Simulation summary

Er2NiSn6 [Cmmm] by r2SCAN -> reflectivity for light of wavelength 450 nm 54 %, reflectivity for light of wavelength 550 nm 57 %, reflectivity for light of wavelength 633 nm 61 %, reflectivity for light of wavelength 650 nm 62 %
Ir₂RuV₃ [P4/mmm, tetragonal] by r2SCAN -> reflectivity for light of wavelength 450 nm 61 %, reflectivity for light of wavelength 550 nm 63 %, reflectivity for light of wavelength 633 nm 62 %, reflectivity for light of wavelength 650 nm 61 %